Calculated properties

Within r2SCAN, Ag3Cu2Al3 in R3m is found to have a theoretical E_gap of 0.00 eV. Within HISS, the (100) surface of SrZnGa2Sn in Imm2 (8.9 Å film) is found to have a theoretical E_gap of 0.00 eV.